At the r²SCAN level, Ba2CuGe2Si (Fmmm, #69) shows a solar absorptance α_s (opaque) of 58 %, a luminous transmittance of a 10 nm thick film of 32 %, a width of the energy range where the principal components of Re ε differ in sign of 0.00 eV and an average interband dielectric loss factor ε″ over the 800–2500 nm band of 17. According to r²SCAN, Nb5B2S2 (Cmce) has an average interband dielectric loss factor ε″ over the 800–2500 nm band of 45. At the r2SCAN+U+rVV10 level, copper(II) tetrafluoroborate (C2/m, #12) shows an E_hull of 42 meV/atom and a theoretical density of 3.15 g cm⁻³. At the HSE level, C5H14AsNO4 (P21) shows a calculated band-gap energy of 6.64 eV. At the r2SCAN shifted to the HSE06 gap level, Cs4Be3O5 (C2/c) shows a static refractive index n(0) of 1.75, an ion-clamped dielectric constant of 3.07, a RI at 589 nm of 1.78, a static electronic birefringence of 0.029, a double refraction for 589 nm light of 0.035 and a reciprocal dispersive power of 40. At the r²SCAN level, HfTa4Nb3 (P4/mmm, #123) shows an imaginary part of the interband dielectric function at 0.5 eV of 72, an imaginary part of the interband dielectric function at 0.75 eV of 38, an imaginary part of the interband dielectric function at 1 eV of 21, an imaginary part of the interband dielectric function at 1.25 eV of 16, an imaginary part of the interband dielectric function at 1.5 eV of 13 and an imaginary part of the interband dielectric function at 2 eV of 8.3. At the r²SCAN level, Y6Co2In (Immm, #71) shows a plasma frequency of 1.53 eV, a root mean square (RMS) electron velocity on the Fermi surface of 1.84 ×10⁵ m/s, a ρ_0λ product of 42.0 ×10⁻¹⁶ Ω m², a ħω_p,min of 1.28 eV, a largest principal plasma frequency of 1.74 eV and a ρ_0λ along the best axis of 34.3 ×10⁻¹⁶ Ω m². According to r²SCAN, SrPtAl2 (Cmcm, #63) has an avg. Bader charge (Sr) of 1.35 e, an avg. Bader charge (Pt) of -3.84 e and an avg. Bader charge (Al) of 1.25 e.